DFT results

Q: What does r²SCAN give for Cr2VS4 (space group Cm, monoclinic)?
A: The average Bader charge of Cr is 1.36 e, the average Bader charge of V is 1.38 e and the average Bader charge of S is -1.03 e.

Task: estimate the r²SCAN result for MgAg2Ga3 (space group Cmmm, orthorhombic).
Answer: average Bader charge of Mg 1.58 e, average Bader charge of Ag -0.51 e and average Bader charge of Ga -0.19 e

Q: What does r2SCAN+rVV10 give for Ba2CdZnO2Te2 (space group P3m1, trigonal)?
A: The average Bader charge of Ba is 1.50 e, the average Bader charge of Cd is 0.71 e, the average Bader charge of Zn is 0.78 e, the average Bader charge of O is -1.36 e and the average Bader charge of Te is -0.88 e.

Task: estimate the r2SCAN+rVV10 result for Rb5NbS4F2 (space group Amm2, orthorhombic).
Answer: average Bader charge of Rb 0.85 e, average Bader charge of Nb 1.96 e, average Bader charge of S -1.11 e and average Bader charge of F -0.88 e

Q: What does r2SCAN+rVV10 give for sodium tribromide (space group Pnma, orthorhombic)?
A: The average Bader charge of Na is 0.89 e and the average Bader charge of Br is -0.30 e.

Q: What does r²SCAN give for Sr6ZnIr2O12 (space group C2/m, monoclinic)?
A: The average Bader charge of Sr is 1.60 e, the average Bader charge of Zn is 1.39 e, the average Bader charge of Ir is 2.00 e and the average Bader charge of O is -1.25 e.

Task: estimate the r2SCAN+rVV10 result for NaW2O2F9 (space group P2/c, monoclinic).
Answer: average Bader charge of Na 0.92 e, average Bader charge of W 3.30 e, average Bader charge of O -0.79 e and average Bader charge of F -0.66 e

Task: estimate the r2SCAN+U result for Ca2MgFeSi4O12 (space group C2, monoclinic).
Answer: average Bader charge of Ca 1.64 e, average Bader charge of Mg 1.77 e, average Bader charge of Fe 1.52 e, average Bader charge of Si 3.32 e and average Bader charge of O -1.65 e

Task: estimate the r²SCAN result for YCoRh2Ga4 (space group R-3m, rhombohedral).
Answer: average Bader charge of Y 1.68 e, average Bader charge of Co -0.11 e, average Bader charge of Rh -1.04 e and average Bader charge of Ga 0.13 e

Task: estimate the r2SCAN+rVV10 result for KCd3Cl7·4H2O (space group P21/m, monoclinic).
Answer: average Bader charge of K 0.88 e, average Bader charge of Cd 1.24 e, average Bader charge of O -1.24 e, average Bader charge of H 0.62 e and average Bader charge of Cl -0.66 e

Task: estimate the r²SCAN result for NaYCdF6 (space group P3).
Answer: average Bader charge of Na 0.91 e, average Bader charge of Y 2.40 e, average Bader charge of Cd 1.54 e and average Bader charge of F -0.81 e

Q: What does r²SCAN give for LaCu2GaGe (space group P4/nmm, tetragonal)?
A: The average Bader charge of La is 1.53 e, the average Bader charge of Cu is -0.37 e, the average Bader charge of Ga is -0.14 e and the average Bader charge of Ge is -0.64 e.

Task: estimate the r2SCAN+rVV10 result for C8H5NO5 (space group P21/c).
Answer: average Bader charge of C 0.43 e, average Bader charge of H 0.13 e, average Bader charge of O -0.88 e and average Bader charge of N 0.35 e

Task: estimate the r²SCAN result for Ca2ReN3 (space group C2/c, monoclinic).
Answer: average Bader charge of Ca 1.48 e, average Bader charge of Re 1.62 e and average Bader charge of N -1.52 e

Q: What does r²SCAN give for Ca2YMg5 (space group I4/mmm, tetragonal)?
A: The average Bader charge of Ca is 1.20 e, the average Bader charge of Y is 0.69 e and the average Bader charge of Mg is -0.62 e.

Q: What does r2SCAN+rVV10 give for Ba8PtN2 (space group C2/m, monoclinic)?
A: The average Bader charge of Ba is 0.68 e, the average Bader charge of Pt is -1.70 e and the average Bader charge of N is -1.86 e.